clean Si(001)-(2×1) apart from the reaction site, reaction SiH2* → SiH* + H* (decomposition of an adsorbed fragment; the group's H moves to a surface Si atom that is two bonds from its site) bridging the two atoms of one dimer (Si and Si), A = 2.36 nm² per surface cell by transition-state theory on HSE06-D3(BJ)//r2SCAN+rVV10 (remark: r2SCAN+rVV10 missed its lab check on barriers; the path was followed in a higher electronic state) -> log10 of the rate constant of crossing the barrier in s⁻¹ (400 °C) 4.4, log10 of the rate constant of crossing the barrier in s⁻¹ (600 °C) 6.4, log10 of the rate constant of crossing the barrier in s⁻¹ (800 °C) 7.7, log10 of the rate constant of crossing the barrier in s⁻¹ (1000 °C) 8.5
otherwise hydrogen-covered (110) surface of silicon, reaction CH3* + H* → CH4(g) (recombinative desorption) at two top atoms that surface each other across a trough (Si-CH3 and Ge-H), in-plane supercell area of 1.25 nm² by transition-state theory on HSE06-D3(BJ)//r2SCAN+rVV10 (remark: r2SCAN+rVV10 missed its lab check on barriers) -> log10 of the rate constant of crossing the barrier in s⁻¹ (from the start of the path, 400 °C) -6.5, log10 of the rate constant of crossing the barrier in s⁻¹ (from the start of the path, 600 °C) -2.0, log10 of the rate constant of crossing the barrier in s⁻¹ (from the start of the path, 800 °C) 0.8, log10 of the rate constant of crossing the barrier in s⁻¹ (from the start of the path, 1000 °C) 2.8
α-cristobalite SiO2(101) with 4.9 NH2 per nm², etch step (*O)3Si(NH2) + HF(g) + NH3(g) → (*O)2SiF(NH2) + *OH + NH3(g) (HF breaking the Si-O back bond, with NH3 as the proton's relay), simulation cell of 1.63 nm² by transition-state theory on r2SCAN+rVV10 (remark: this method missed its lab check on barriers; the products lie above the transition state; the surface is metastable, as it has a lower form) -> log10 of the rate constant of crossing the barrier in s⁻¹ (from the adsorbed state, 25 °C) -4.5, log10 of the rate constant of crossing the barrier in s⁻¹ (from the adsorbed state, 250 °C) 2.4, log10 of the rate constant of crossing the barrier in s⁻¹ (from the adsorbed state, 600 °C) 6.0